[DFT-r2SCAN] TiSn2 (Fddd): phonon-limited resistivity at 300 K along the best direction in r2SCAN = 17.50 μΩ cm, ratio of the highest to the lowest resistivity by direction in r2SCAN = 1.25, phonon-limited resistivity at 77 K by Ziman's formula in r2SCAN = 3.03 μΩ cm, rise of the phonon-limited resistivity with temperature at 300 K in r2SCAN = 0.361 % per K, Drude lifetime of the electrons at 300 K in r2SCAN = 15.4 fs, plasma energy in r2SCAN = 4.10 eV